According to HSE06 hybrid DFT, CdPb3STe3 (Amm2, #38) has a volume of 33 Å3/atom.

According to optB86b-vdW, Hg2Sn2Bi3As (C2) has a near-Fermi-level density of states (DOS, window half-width ≈ 0.4 eV) of 0.208 states/eV per atom.